DFT results

wurtzite gallium(III) nitride in #186, Li interstitial defect complexed with B incorporated on the Ga sublattice, charge +1, Cs symmetry, local vibrational mode: the highest of 9 by DFT (r2SCAN) → change in harmonic vibrational wavenumber on substituting ⁶Li for ⁷Li in the defect 2.6 1/cm, change in harmonic wavenumber when the defect's boron-11 atom is replaced by boron-10 27.2 1/cm, change in harmonic vibrational frequency upon ¹⁵N labeling of one ¹⁴N located 1.58 Å from the B of the defect -3.9 1/cm